amorphous HfO2 with 6.7 OH per nm², surface O atom (bonded to 3 Hf, and to Hf of the adsorbate; 3.7 Å below the adsorbate-free surface's top heavy atom; one of 2 alike) beside intact adsorbed HfF4, coverage 0.84 per nm² by r²SCAN+rVV10 (remark: one small patch, and a learned potential made the glass) -> shortest bond length O-Hf 2.08 Å, longest bond length O-Hf 2.39 Å, bond length O-Hf (to the adsorbate) 2.16 Å